First-principles data

Ag1 In1 Ni4 (space group F-43m) was studied in r2SCAN (remark: not the ground state; doubtful), where its a-axis lattice constant equals 6.785 angstrom. Within PBEsol, magnesium incorporated on the nickel sublattice (Mg_{Ni}) in hexagonal Ni3N (1 out of 18) is found to have an average DOS within approximately ±0.4 eV of the Fermi level of 0.593 states/eV per atom. Within r2SCAN50, a neutral O vacancy (site 4 of 6) in SnTaNbO6 (space group Cm) (27-atom cell) (remark: doubtful) is found to have a theoretical width of the largest electronic gap close to EF of 4.622 eV. A (100)-oriented surface of Ir1 Si3 U1 (space group I4mm) (8.2-Å-thick slab) was studied in PBEsol, where its ⟨dNN⟩ equals 2.461 angstrom, its height difference between the highest and lowest nuclei in the film equals 6.499 angstrom and its minimum atomic pair distance r_min equals 2.280 angstrom. Tin incorporated on the arsenic sublattice (Sn_{As}) in As1 H2 In1 O5 (space group P-1) (1 out of 4) was studied in DD-r2SCANH, where its theoretical width of the largest electronic gap close to EF equals 5.146 eV, its theoretical gap between the highest occupied and lowest unoccupied levels equals 5.146 eV, its total magnetization of the cell equals 1 μ_B and its largest atomic spin magnetic moment equals 0.742 μ_B. Calcium incorporated on the barium sublattice (Ca_{Ba}) (site 2 of 2) in Ba1 Ga1 Ge1 (space group P6_3/mmc) (1 out of 12) was studied in HSE06, where its average DOS within approximately ±0.4 eV of the Fermi level equals 0.361 states/eV per atom. Within PBEsol, a neutral zinc vacancy (V_{Zn}) (site 2 of 3) in ordered Mg0.25Zn0.75O (space group Cc) (32-atom host supercell, chemical potentials taken from the elemental phases) is found to have an E_f of 5.76 eV. A neutral Co-on-Mg antisite in MgCo (space group Fd-3m) (24-atom cell) was studied in TM, where its total magnetization of the cell equals 19.49 μ_B and its largest atomic spin magnetic moment equals 1.842 μ_B. A neutral aluminum vacancy (V_{Al}) (next to 8 Al and 4 Mo) in Al4 Mo1 Ti1 (space group I-4m2) (48-atom host supercell, chemical potentials taken from the elemental phases) was studied in LDA (remark: doubtful: it includes the strain energy of another functional's geometry), where its E_f equals 1.69 eV. Within r2SCAN+D3(BJ)-ATM, a neutral nitrogen self-interstitial (N_{i}) in Hf2 In1 N1 (space group R3m) (supercell size: 28 atoms) is found to have an average DOS within approximately ±0.4 eV of the Fermi level of 0.362 states/eV per atom. A neutral Ru-on-Ga antisite (5-fold site) in LaRuNiGa2 (space group P4/nmm) (30-atom cell, from the pure elements) was studied in PBEsol, where its E_f equals 1.56 eV. alpha-PbO2-type GeO2 was studied in PBEsol (remark: doubtful), where its harmonic mean of the directional hole effective masses equals 0.826 m_0. A neutral selenium vacancy (V_{Se}) (5-fold site) in Cs1 Sc1 Se5 U1 (space group Cmcm) (32-atom host supercell, chemical potentials taken from the elemental phases) was studied in r2SCAN (remark: doubtful: it includes the strain energy of another functional's geometry), where its E_f equals 0.25 eV. ordered Mg0.5Cd0.25Zn0.25S0.75Te0.25 (space group Pm) was studied in PBEsol, where its G_VRH equals 17.70 GPa, its E_Hill equals 48.02 GPa, its highest Γ-point phonon frequency of the simulation cell equals 345.0 cm-1, its mixing enthalpy with respect to Pm Cd3ZnS3Te and Pm Mg3ZnS3Te equals 12.84 meV per atom, its polycrystalline Poisson's ratio ν (Hill average) equals 0.357 and its polycrystalline P-wave velocity equals 4.556 km s⁻¹. Within r2SCAN+SOC, ordered Ge1.5Si3.5C (space group P3m1) is found to have an average DOS within approximately ±0.4 eV of the Fermi level of 0.079 states/eV per atom. Within r2SCAN, Cu1 Ni5 (space group P-6m2) is found to have an average DOS within approximately ±0.2 eV of the Fermi level of 1.169 states/eV per atom, a spin polarization P close to the Fermi level of -75.07 % and a largest atomic spin magnetic moment of 0.787 μ_B. Cr2 In1 Se4 (space group I4_1/amd) was studied in HSE06, where its largest atomic spin magnetic moment equals 3.408 μ_B. Within PBEsol, nitrogen incorporated on the oxygen sublattice (N_{O}) (2-fold site) in Br2 H2 O2 Pb1 Sr1 (space group Cm) (1 out of 16) is found to have a theoretical gap between the highest occupied and lowest unoccupied levels of 0.290 eV. A neutral lead vacancy (V_{Pb}) (next to 5 Se and 1 Te) in ordered PbS0.2Se0.6Te0.2 (space group I4mm) (30-atom host supercell, chemical potentials taken from the elemental phases) was studied in HSE06 (remark: doubtful: it includes the strain energy of another functional's geometry), where its E_f equals 2.83 eV. Within PBEsol, MnFe3Co (space group Cm) is found to have a lowest zone-center optical phonon frequency (negative if imaginary) of 163.7 cm-1. Within rev-vdW-DF2, Al4 Cl4 S3 Se1 (space group P3m1) is found to have a B0 of 26 GPa. Within r2SCAN+rVV10, the (10-10) surface of Y3NiGa3Si2 (space group P-62m) (17.6 Å film) is found to have an average DOS within approximately ±0.2 eV of the Fermi level of 0.409 states/eV per atom. A (100)-oriented surface of Al4 Co1 Ni2 (space group C2/m) (8.7-Å-thick slab) was studied in r2SCAN, where its average DOS within approximately ±0.2 eV of the Fermi level equals 0.365 states/eV per atom. Tl2CdGeS4 (space group I-42m) was studied in PBEsol, where its mean atomic volume equals 23.8 Å³/atom. Within HSE06, a (11-20)-oriented surface of Al1 La1 Si2 (space group P-3m1) (8.3-Å-thick slab) (remark: doubtful: it includes the strain energy of another functional's geometry) is found to have a specific surface energy of 0.96 J/m2. A (001)-oriented surface of F6 Mo1 Na1 (space group Fm-3m) (4.2-Å-thick slab) was studied in PBEsol (remark: doubtful: the gap is so narrow that the bands may be crossed or inverted), where its theoretical bandgap equals 0.12 eV. Within PBEsol, vanadium incorporated on the lead sublattice in rocksalt PbSe (1 out of 16) (remark: doubtful: the moment doesn't fit the electron count, so bands are partly filled on this k-mesh) is found to have a total magnetization of the cell of 2.75 μ_B and a largest atomic spin magnetic moment of 2.325 μ_B. Within PBEsol, silicon incorporated on the germanium sublattice (Si_{Ge}) (site 2 of 2) in ordered Cd0.5Zn0.5GeAs2 (space group I-4) (1 out of 8) is found to have a substitutional energy of -0.14 eV. A (010)-oriented surface of ordered Sn0.4Ge0.6S0.4Se0.6 (space group Cm) (5.9-Å-thick slab) was studied in HSE06, where its theoretical bandgap equals 0.84 eV. Within HSE06, a neutral hydrogen vacancy (V_{H}) in Ag1 H1 S1 (space group C2/m) (24-atom host supercell, chemical potentials taken from the elemental phases) (remark: doubtful: it includes the strain energy of another functional's geometry) is found to have an E_f of 1.52 eV. A (101)-oriented film of C2 N1 Zr6 (film thickness ca. 10 Å, Miller indices {301} in the underlying tetragonal lattice, Si substitution at the outermost C positions) was studied in HSE12s, where its theoretical bandgap equals 0.00 eV. A neutral tungsten vacancy (V_{W}) (site 5 of 6) in ordered Hf0.5Ti0.5W7 (space group Cmmm) (supercell size: 32 atoms) was studied in HSE06, where its average DOS within approximately ±0.4 eV of the Fermi level equals 0.460 states/eV per atom.